Computed values

Within r2SCAN+rVV10, Ra2ThS4 (space group Pbam) is found to have a m*h,b of 1.9 m_0, a c-axis hole effective mass of 2.7 m_0 and a hole effective mass along the a axis of 3.6 m_0.

Li3SbSe3 (space group R3c) was studied in DFT (r2SCAN), where its hole effective mass mh* in the (001) plane equals 1.6 m_0 and its c-axis hole effective mass equals 1.2 m_0.

PdSbO4 (space group P2/c) was studied in DFT (r2SCAN), where its m*h,b equals 1.0 m_0, its hole mass 6° off the c-axis equals 2.9 m_0 and its m* of holes at 6° from the normal to (100) equals 11 m_0.

Ba5AlMo2O11 (space group Pnma) was studied in r2SCAN+U, where its c-axis hole effective mass equals 4.8 m_0, its m*h,b equals 23 m_0 and its hole effective mass along the a axis equals 37 m_0.

Within DFT (r2SCAN), CaGeS2 (space group Pmc21) is found to have a m*h,b of 0.35 m_0, a hole effective mass along the a axis of 0.64 m_0 and a c-axis hole effective mass of 0.92 m_0.

Within r2SCAN+rVV10, C4H4MnN8O2 (space group P21/c) is found to have a c-axis hole effective mass of 1.6 m_0 and a m*h,b of 3.1 m_0.

HgWO3F2 (space group P21/m) was studied in DFT (r2SCAN), where its hole effective mass along the a axis equals 2.1 m_0, its m*h,b equals 5.9 m_0 and its hole effective mass mh* normal to the (001) plane equals 12 m_0.

Within r2SCAN+rVV10, KTl2InBr4 (space group P2/m) is found to have a m* of holes at 7° from the normal to (100) of 0.36 m_0 and a hole mass transverse to that direction of 0.37 m_0.